Calculated properties

HISS run on C18H16N2O4 (P-1), at 4.5 GPa finished: electron effective mass = 2.29 m_e